rev-vdW-DF2 predicts that MoI4 adsorbed on the CH3-precovered Si-terminated Mo3Si(110) surface (7.4 CH3/nm²) (1.35 nm² cell) (remark: the layer has a lower arrangement that the search missed) has a length of the longest Mo-I bond within the adsorbed species of 2.59 Å.